First-principles data

Task: estimate the rev-vdW-DF2 result for substitutional Nb on the W site in freestanding 2H-WTe2 monolayer (remark: depends on the cell's size; a carrier spreads over the cell; not checked against measurements).
Answer: neutral formation energy from bcc Nb and bcc W -1.06 eV